Calculated properties

When a free-standing (011) slab of nonpolar orthorhombic (Pbcn) HfO<sub>2</sub> with 5 cation layers (indexed on a 4.9 × 5.7 × 5.2 Å cell, bare) is calculated with r2SCAN+rVV10 (remark: not checked against measurements; it may have no barrier to the lower form; only metastable; the k-mesh can miss a band edge), the E<sub>vac</sub> − E<sub>CBM</sub>(bulk) averaged over both faces is 1.49 eV.